With B3LYP-D4/C-PCM with 12 explicit outer waters, we obtain for aqueous [TeO(C2H3O2)2(OH)3]⁻ (octahedral, singlet, ligand bound by 2 carboxyl O; ligand, in any protonation state: acetate) a dav(Te–O_carboxyl) of 2.109 angstrom, an average Te=O bond length of 1.852 angstrom, a d_avg(Te–OH) of 1.962 angstrom, a number of H-bonds donated to outer-shell waters of 1 and a number of hydrogen bonds accepted from outer-sphere water molecules of 7.